Simulation summary

According to r²SCAN+rVV10 and r²SCAN, monoclinic AsS2 (C2) has a Froehlich coupling parameter of the electron polaron of 0.858, an electron-polaron binding energy Eb of 26 meV, a conduction-band polaron mass of 1.5 m0, a hole Fröhlich coupling constant of 0.604, a h⁺ polaron binding energy of 18 meV and a polaron mass for holes of 0.71 m0.
According to r²SCAN, scheelite-type europium(II) molybdate has a vibrational Helmholtz energy A_vib at 50 K of 62 meV per atom, a vibrational Helmholtz energy A_vib at 100 K of 59 meV per atom, a vibrational Helmholtz energy A_vib at 200 K of 47 meV per atom, a vibrational Helmholtz energy A_vib at 298 K of 27 meV per atom, a vibrational Helmholtz energy A_vib at 600 K of -73 meV per atom and a vibrational Helmholtz energy A_vib at 1000 K of -260 meV per atom.
According to r²SCAN, trigonal BiGeO6Sb (P312) has a largest component of the Pockels tensor of 0.58 pm/V, a maximum electro-optic figure of merit n³r of 5.80 pm/V and a max. EO figure of merit n³r/εr (εr parallel to the field) of 0.26 pm/V.
According to r²SCAN, Li2ZrF6 (P-31m) has a mass-specific isochoric heat capacity at 298 K of 0.847 kJ/(kg K).
According to HSE06+SOC, monoclinic Bi2Se7Sn4 (C2/m) has an intrinsic conductivity per unit relaxation time (σ/τ) along the best-conducting principal axis at T = 300 K of 17 ×10¹⁸ per Ω m s, an intrinsic conductivity per unit relaxation time (σ/τ) along the best-conducting principal axis at T = 600 K of 34 ×10¹⁸ per Ω m s, an intrinsic conductivity per unit relaxation time (σ/τ) along the best-conducting principal axis at T = 900 K of 49 ×10¹⁸ per Ω m s, a second-largest eigenvalue of the σ/τ tensor at zero doping and 300 K of 6.1 ×10¹⁸ per Ω m s, a second-largest eigenvalue of the σ/τ tensor at zero doping and 600 K of 12 ×10¹⁸ per Ω m s and a second-largest eigenvalue of the σ/τ tensor at zero doping and 900 K of 17 ×10¹⁸ per Ω m s.
At the r²SCAN level, CdBeS2 (I-42d) shows a wavenumber of the most intense infrared band of 519 cm⁻¹, an infrared intensity IIR of the strongest IR-active phonon of 896 km/mol, a combined IR intensity of all vibrational modes of 1913 km/mol and a highest longitudinal-optic (LO) polar mode frequency of 575 cm⁻¹.
At the r²SCAN level, orthorhombic tungsten digermanide (WGe2) (Pnma) (at 600 K) (remark: metallic, and in good metals electrons carry most of the heat; by r2SCAN, their part is 20 W/(m K) at 300 K; the lattice part leaves out scattering by electrons, so may be too high) shows a lattice thermal conductivity along the a axis of 7.0 W/mK, a LTC along the b-axis of 10 W/mK and a κ_lat (c axis) of 8.2 W/mK.
At the HSE06+SOC level, n-type conduction in orthorhombic potassium zinc phosphate (KZnPO4) (Pna2_1) shows a S at carrier concentration 1e+18 cm⁻³ and T = 600 K of -492 μV K⁻¹, a S at carrier concentration 1e+19 cm⁻³ and T = 600 K of -297 μV K⁻¹ and a S at carrier concentration 1e+20 cm⁻³ and T = 600 K of -123 μV K⁻¹.
According to r²SCAN, ScAlF6 (Fm-3m) (remark: has imaginary modes; without LO-TO splitting) has a highest Γ-point phonon frequency of 686 cm⁻¹.
According to HSE06+SOC, hole transport in Ni3Ti-type HfPd3 has a S at carrier concentration 1e+18 cm⁻³ and T = 900 K of 6 μV K⁻¹, a S at carrier concentration 1e+19 cm⁻³ and T = 900 K of 5 μV K⁻¹, a S at carrier concentration 1e+20 cm⁻³ and T = 900 K of 5 μV K⁻¹ and a S at carrier concentration 1e+21 cm⁻³ and T = 900 K of 6 μV K⁻¹.
According to r²SCAN, Tl2Cr2O7 (P-1) has a Froehlich coupling parameter of the electron polaron of 9.01, a hole Fröhlich coupling constant of 7.36 and an effective LO phonon energy ħω_LO of 20 meV.
At the r²SCAN level, tetragonal NTa2Zr (P4/nmm) shows a temperature coefficient of resistivity at 300 K of 0.37 % per K, an electrical resistivity at 77 K of 5.3 μΩ-cm, a resistivity of a 8 nm nanowire along the most favorable of the three axes at 300 K of 42 μΩ-cm, an electronic mean free path λ at T = 300 K weighted by contribution to the current of 3.7 nm, a τ_Drude (300 K) of 6.9 fs and an electronic thermal conductivity LσT at 300 K (Wiedemann–Franz) of 22 W/mK.